DFT results

LDA run on stannite CZGeSe, (110) in-plane biaxial strain of +2.25% finished: computed band gap = 0.00 eV [measured: unstrained Cu2ZnGeSe4 (phase not stated): band gap = 1.63 eV (direct)]
GGA-PBEsol run on Mn2Fe3Pt3 [R-3m] (remark: not the ground state) finished: density of states within about 0.2 eV of the Fermi level = 1.011 states/eV per atom, spin polarisation near the Fermi level = -1.82 %, largest spin moment on one atom = 3.260 μB
HSE run on trigonal Co₅Ge [#164], external pressure of 10 GPa finished: density of states within about 0.2 eV of the Fermi level = 0.355 states/eV per atom, spin polarisation near the Fermi level = -36.59 %, largest spin moment on one atom = 2.187 μB
DSH run on Ba2La2O5 [P4/mmm], on the lattice of Ba2Y2O5 finished: computed band gap = 4.10 eV
r2SCAN+D3(BJ) run on rhombohedral NbO₄Ta [#160] finished: density = 7.604 g/cm³, mean distance to the nearest neighbour = 2.067 Å, lattice constant a = 2.997 Å, lattice constant c = 28.46 Å, mean distance from the O site to its 3 nearest neighbours = 2.067 Å
r²SCAN run on orthorhombic AgNi₂Sn [#40], external pressure of 2 GPa finished: computed band gap = 0.00 eV
r2SCAN+SOC run on trigonal Pt₂Si₂Zn [#164], external pressure of 8 GPa finished: density of states within about 0.2 eV of the Fermi level = 0.269 states/eV per atom
WC run on tetragonal IrNi₃Pt₄ [#139] finished: magnetic moment = 0.35 μB/atom
r2SCAN+rVV10 run on orthorhombic CrSbZr [#62] finished: largest spin moment on one atom = 3.403 μB
r²SCAN run on tetragonal CrF₂Sn₂Te₂ [#115], (001) in-plane biaxial strain of +4.5% (remark: not the ground state) finished: density of states within about 0.4 eV of the Fermi level = 0.527 states/eV per atom, largest spin moment on one atom = 3.814 μB, energy relative to the unstrained cell = 18.47 meV/atom, mean in-plane stress, positive in tension = 2.603 GPa
PET-OMat-S (machine-learned potential) run on FePt3 [I4/mmm], -1.5% biaxial strain in the (001) plane finished: energy relative to the unstrained cell = 4.994 meV/atom, mean in-plane stress, positive in tension = -3.686 GPa
r2SCAN+D3(BJ) run on rhombohedral carbon bisulfide [#167] finished: formation energy = 0.20 eV/atom